DFT results

Br5IInRb2Sc [P1] was studied in DFT-PBEsol, where its ΔH_f equals -1.6 eV atom⁻¹.
AgBa2Cd2CuS5 [Cm] (+2.25% equibiaxial strain in (001), other strain components zero) was studied in DFT (r2SCAN), where its calculated band gap equals 1.2 eV.